DFT results

[r2SCAN] monoclinic Mg5 S4 Se1 (C2/m, #12): shear modulus = 55 GPa, Young's modulus = 133 GPa
[r2SCAN] tetragonal Ta8 Ti1 (I4/mmm, #139): shear modulus = 49 GPa, Young's modulus = 136 GPa
[r2SCAN] orthorhombic Ca1 Ga2 Ni1 (Cmcm, #63): shear modulus = 39 GPa, Young's modulus = 97 GPa
[r2SCAN] trigonal Ir1 K1 Se2 (P-3m1, #164): shear modulus = 37 GPa, Young's modulus = 92 GPa
[r2SCAN] Ni3Cu13 (Im-3m): shear modulus = 60 GPa, Young's modulus = 162 GPa
[r2SCAN] tetragonal Al1 Ba1 F1 O4 Sr2 (I4/mcm, #140): shear modulus = 61 GPa, Young's modulus = 153 GPa
[r2SCAN] tetragonal Ag8 Pt1 (I4/mmm, #139): shear modulus = 36 GPa, Young's modulus = 97 GPa
[r2SCAN] Sr2BiIrO6 (R-3): shear modulus = 39 GPa, Young's modulus = 107 GPa
[r2SCAN] K2Sn2O3 (I213): shear modulus = 19 GPa, Young's modulus = 46 GPa
[r2SCAN] trigonal Cr1 Te2 Tl1 (P-3m1, #164): shear modulus = 21 GPa, Young's modulus = 53 GPa
[r2SCAN] Sr3CuRhO6 (C2/c): shear modulus = 57 GPa, Young's modulus = 145 GPa
[r2SCAN] ThNi5P2 (Immm): shear modulus = 69 GPa, Young's modulus = 183 GPa